DFT results

r2SCAN predicts that Lu2Cd (space group P63/mmc) has a bulk modulus of 61 GPa.
r2SCAN+rVV10 predicts that orthorhombic MnMg3O4 (space group Pmn21) has a bulk modulus of 127 GPa.
r2SCAN gives monoclinic LiS4 (space group C2) a bulk modulus of 12 GPa.
r2SCAN gives GdPt2HgIn6 (space group I4/mmm) a bulk modulus of 84 GPa.